First-principles data

We ran PBEsol on a (10-11) slab of trigonal Zn$_2$BaSb$_2$ (P-3m1) (10.5-Å-thick slab) and found that its ionization energy is 3.71 eV.

When a (010) slab of monoclinic Al$_2$InNAs$_2$ (Cm) (5.6-Å-thick slab) is calculated with r2SCAN+D3(BJ), the ionization energy is 5.25 eV.

We ran r2SCAN on a (100) slab of tetragonal SnPb$_4$S$_5$ (I4/m) (4.6-Å-thick slab) and found that its ionization energy is 4.49 eV.

We ran r2SCAN on the (100) surface of BaVAs2O8 (C2/m) (8.2 Å film) and found that its ionization energy is 6.85 eV.